Calculated properties

## single Ag-for-Mo substitution 5.0 Å under the terminating Si plane of tetragonal MoSi$_2$(112)
rev-vdW-DF2 results
remark: this method missed its lab check on pure metals
substitution energy (Ag taken from solid Ag, Mo returned to solid Mo): 3.59 eV

## B in place of one Si atom 5.4 Å below the Si-terminated C49-TiSi2(021) surface, axes a < c < b
RPBE on rescaled rev-vdW-DF2 geometries results
remark: the same calculation in rev-vdW-DF2 missed its lab check on pure metals; the real surface would probably be partly covered by its own adatoms
substitution energy (B taken from gaseous BH3 minus 3/2 H2, Si returned to solid Si): -0.32 eV

## Mn in place of one Ir atom in the top plane of the Ir(111) surface
rev-vdW-DF2 results
remark: this method missed its lab check on pure metals
substitution energy (Mn taken from a free Mn atom, Ir returned to solid Ir): -4.51 eV
segregation energy (from the like site 4.4 Å deep, negative if this site is favored): 0.00 eV

## Ge in place of one Si atom in the top plane of the Ni/Si-terminated NiSi(111) surface, axes b < a < c
RPBE on rescaled rev-vdW-DF2 geometries results
remark: the same calculation in rev-vdW-DF2 missed its lab check on pure metals
substitution energy (Ge taken from solid Ge, Si returned to solid Si): -0.14 eV
segregation energy (from the like site 4.9 Å deep, negative if this site is favored): -0.63 eV

## substitutional B on one Al site 5.4 Å below the Al-terminated Al$_3$Ti(110) surface
r²SCAN+rVV10 on rescaled rev-vdW-DF2 geometries results
remark: the same calculation in rev-vdW-DF2 missed its lab check on pure metals
substitution energy (B taken from gaseous BH3 minus 3/2 H2, Al returned to solid Al): 1.11 eV

## substitutional Mn at a lattice site 0.7 Å below the stepped Mo(321) surface
BEEF-vdW on rescaled rev-vdW-DF2 geometries results
remark: the same calculation in rev-vdW-DF2 missed its lab check on pure metals
substitution energy (Mn taken from a free Mn atom, Mo returned to solid Mo): -3.32 eV

## Cu substituting for one Al atom at a depth of 2.7 Å in Al-terminated γ-TiAl(110), indices given with respect to the four-atom unit cell
r²SCAN+rVV10 on rescaled rev-vdW-DF2 geometries results
remark: the same calculation in rev-vdW-DF2 missed its lab check on pure metals; the slab may have a lower magnetic state
substitution energy (Cu taken from solid Cu, Al returned to solid Al): 0.79 eV
segregation energy (from the like site 5.5 Å deep, negative if this site is favored): -0.06 eV

## substitutional N at a lattice site 0.7 Å below the stepped Rh(211) surface, structural relaxation displaces nitrogen from the site
RPBE on rescaled rev-vdW-DF2 geometries results
remark: the same calculation in rev-vdW-DF2 missed its lab check on pure metals; metastable, as a structure with a displaced host atom lies over 1 eV lower
substitution energy (N taken from gaseous NH3 minus 3/2 H2, Rh returned to solid Rh): 2.38 eV
segregation energy (from the like site 4.5 Å deep, negative if this site is favored): -1.32 eV

## single oxygen atom substituted into the ruthenium lattice 4.6 Å beneath the (10-10) face, structural relaxation displaces oxygen from the site
BEEF-vdW on rescaled rev-vdW-DF2 geometries results
remark: the same calculation in rev-vdW-DF2 missed its lab check on pure metals
substitution energy (O taken from gaseous H2O minus H2, Ru returned to solid Ru): 3.80 eV

## substitutional C at the Al site 2.5 Å below the Al/Sc-terminated Al$_3$Sc(111) surface, structural relaxation displaces carbon from the site
RPBE on rescaled rev-vdW-DF2 geometries results
remark: the same calculation in rev-vdW-DF2 missed its lab check on pure metals
substitution energy (C taken from gaseous CH4 minus 2 H2, Al returned to solid Al): 3.40 eV
segregation energy (from the like site 4.9 Å deep, negative if this site is favored): -0.17 eV

## Mo in place of one Ni atom 2.1 Å below the Al/Ni-terminated NiAl(110) surface
BEEF-vdW on rescaled rev-vdW-DF2 geometries results
remark: the same calculation in rev-vdW-DF2 missed its lab check on pure metals
substitution energy (Mo taken from solid Mo, Ni returned to ferromagnetic solid Ni): 1.94 eV
segregation energy (from the like site 4.2 Å deep, negative if this site is favored): 0.27 eV

## substitutional N on the Rh site 3.3 Å below the Si-terminated (011) surface of MnP-type RhSi, lattice parameters b < a < c, N moves off the lattice site on relaxation
rev-vdW-DF2 results
remark: this method missed its lab check on pure metals
substitution energy (N taken from gaseous NH3 minus 3/2 H2, Rh returned to solid Rh): 3.18 eV

## W in place of one Al atom 4.3 Å below the Al/Rh-terminated RhAl(110) surface
BEEF-vdW on rescaled rev-vdW-DF2 geometries results
remark: the same calculation in rev-vdW-DF2 missed its lab check on pure metals
substitution energy (W taken from solid W, Al returned to solid Al): 3.39 eV

## single iodine atom substituted into the copper lattice 4.1 Å beneath the (111) face
BEEF-vdW on rescaled rev-vdW-DF2 geometries results
remark: the same calculation in rev-vdW-DF2 missed its lab check on pure metals
substitution energy (I taken from gaseous HI minus ½ H2, Cu returned to solid Cu): 2.47 eV

## W substituting for one Ta atom at a depth of 4.2 Å in Si-terminated TaSi$_2$(10-12)
r²SCAN+rVV10 on rescaled rev-vdW-DF2 geometries results
remark: the same calculation in rev-vdW-DF2 missed its lab check on pure metals
substitution energy (W taken from solid W, Ta returned to solid Ta): 0.65 eV

## Ga in place of one Co atom in the top plane of the ferromagnetic Co(0001) surface
r²SCAN+rVV10 on rescaled rev-vdW-DF2 geometries results
remark: the same calculation in rev-vdW-DF2 missed its lab check on pure metals
substitution energy (Ga taken from gaseous GaH3 minus 3/2 H2, Co returned to ferromagnetic solid Co): -2.65 eV
segregation energy (from the like site 4.0 Å deep, negative if this site is favored): -0.85 eV